Calculated properties

Hf2VAuC (space group P4/mmm), neutral antisite Au on the vanadium sublattice (Au_V), supercell size: 30 atoms, reference: pure elements / GGA-PBEsol (remark: doubtful) / formation energy: 1.3 eV
In2Al5Sb7 (space group I-4m2), neutral In monovacancy (V_In), supercell size: 28 atoms, reference: pure elements / GGA-PBEsol (remark: doubtful) / formation energy: 2.5 eV
ScPdAg (space group Cmcm), neutral Ag monovacancy (V_Ag), supercell size: 36 atoms, reference: pure elements / GGA-PBEsol / formation energy: 1.0 eV
HfZr3NbN5 (space group I4mm), neutral C interstitial, 50-atom cell, from the pure elements / r2SCAN+SOC (remark: doubtful: it includes the strain energy of another functional's geometry) / formation energy: 5.6 eV
Ta2NbWS8 (space group Pmm2), neutral Ta monovacancy (V_Ta) (site 2 of 2), supercell size: 24 atoms, reference: pure elements / r2SCAN+D3(BJ) / formation energy: 5.9 eV
Pd6NiAg (space group P4/mmm), neutral Pd-on-Ag antisite, 32-atom cell, from the pure elements / TM (remark: doubtful: it includes the strain energy of another functional's geometry) / formation energy: 0.0 eV
Ca6Sn2O (space group Fm-3m), neutral Sn monovacancy (V_Sn), supercell size: 36 atoms, reference: pure elements / LDA (remark: doubtful: it includes the strain energy of another functional's geometry) / formation energy: 3.8 eV
Cd4GeSiO8 (space group P2/m), neutral antisite Si on the Cd sublattice (Si_Cd) (site 1 of 2), supercell size: 28 atoms, reference: pure elements / r²SCAN / formation energy: 0.7 eV
HfZrN2 (space group P-6m2), neutral Hf monovacancy (V_Hf), supercell size: 48 atoms, reference: pure elements / HSE06 (remark: doubtful: it includes the strain energy of another functional's geometry) / formation energy: 4.1 eV
Ba3YSb3 (space group C2/c), neutral Sb vacancy (next to 6 Ba and 1 Y), 28-atom cell, from the pure elements / PET-MAD-S 1.6 (machine-learned potential) / formation energy: 3.6 eV
InAlAsSb (space group Cm), neutral antisite As on the In sublattice (As_In) (next to 4 Sb), supercell size: 32 atoms, reference: pure elements / HSE06 (remark: doubtful: it includes the strain energy of another functional's geometry) / formation energy: 1.5 eV
UCu5 (space group F-43m), neutral antisite Cu on the U sublattice (Cu_U), U-rich environment, 24 atoms per supercell / HSE06 (remark: doubtful: it includes the strain energy of another functional's geometry) / formation energy: -4.7 eV
Pt2Te3 (space group R-3c), neutral Te monovacancy (V_Te), Te-rich environment, 30 atoms per supercell / BEEF-vdW (remark: doubtful: it includes the strain energy of another functional's geometry) / formation energy: 1.3 eV
MnPd14Ag (space group P4/mmm), neutral interstitial O (O_i), supercell size: 32 atoms, reference: pure elements / optPBE-vdW (remark: doubtful: it includes the strain energy of another functional's geometry) / formation energy: 0.9 eV
Sn3Ge3Si8 (space group R3m), neutral Ge monovacancy (V_Ge) (site 1 of 3), supercell size: 42 atoms, reference: pure elements / LDA (remark: doubtful: it includes the strain energy of another functional's geometry) / formation energy: 3.7 eV
manganese silicon telluride (space group P-31c), neutral antisite Te on the Si sublattice (Te_Si), supercell size: 44 atoms, reference: pure elements / GGA-PBEsol (remark: not the ground state) / formation energy: 0.6 eV